Formula; Space group; Case; Theory; Remark; Result; measured
δ-GaSe; #186; freestanding sheet, 3 layers thick; rev-vdW-DF2; -; ionization energy 5.50 eV; GaSe (phase not stated): ionisation energy = 5.4 eV
AgCd2AlO4(100) surface; #121; thickness t = 7.6 Å; r2SCAN; -; surface energy 1.35 J/m²; -
Ba6SnGeO2; #225; -; r2SCAN; doubtful: the cell and its end members may not have kept one structure; energy of mixing from Ba3SnO and Ba3GeO in the Pm-3m structure 2.887 meV/atom; -
MnS2; Pm; neutral H interstitial, 24-atom cell; r²SCAN+rVV10; -; "density of states within about 0.4 eV of the Fermi level 0.285 states/eV per atom; spin polarisation near the Fermi level 17.28 %; net spin moment of the cell 0.796 μB; largest spin moment on one atom 3.217 μB"; -